{"compound": "tetragonal CrRu₅Si₄", "space_group": "P4/mmm, no. 123", "method": "GGA-PBEsol", "remark": "not the ground state", "cell volume per atom [Å³ per atom]": 12}
{"compound": "orthorhombic In₃AsSSe₂", "space_group": "Pmn2₁, no. 31", "method": "GGA-PBEsol", "compression modulus [GPa]": 25}